{"compound": "In2LaPd(001) slab", "space_group": "Cmcm", "system": "18.7 Å thick", "method": "r2SCAN+D3(BJ)+SOC", "remark": "doubtful: it includes the strain energy of another functional's geometry", "surface energy σ [J/m^2]": 1.29}